At the DFT-r2SCAN level, LaRh3Si2 (P6/mmm, #191) shows a R(450 nm) of 43 %, a R(550 nm) of 61 %, a R(633 nm) of 60 % and a R(650 nm) of 60 %.

At the DFT-r2SCAN level, CaLaRhAu (Amm2, #38) shows a R(450 nm) of 51 %, a R(550 nm) of 54 %, a R(633 nm) of 56 % and a R(650 nm) of 56 %.

According to DFT-r2SCAN, MgHfAgAu (F-43m, #216) has a R(450 nm) of 36 %, a R(550 nm) of 41 %, a R(633 nm) of 53 % and a R(650 nm) of 55 %.

At the DFT-r2SCAN level, Hf3Pd3Al2 (P63/mcm) shows a R(450 nm) of 53 %, a R(550 nm) of 56 %, a R(633 nm) of 51 % and a R(650 nm) of 51 %.